Simulation summary

According to RPBE ΔSCF on r2SCAN+rVV10 geometries, a surface Co atom (bonded to 9 Co, and to Mg of the adsorbate; 0.1 Å below the adsorbate-free surface's top heavy atom; one of 3 alike) beside intact adsorbed MgCp2 on uncovered (0001) face of cobalt (coverage 1.19 per nm²) (remark: its lab check passed, but had no case like this; partly dissociated, with a bond stretched by over 18%; its calibration, in a metal, may not carry over; at best metastable, as a reacted form is lower; about the mean of a spin-split line) has a core-level Co 2p3/2 binding energy (from the Fermi level, calibrated to one measured line) of 778.17 eV.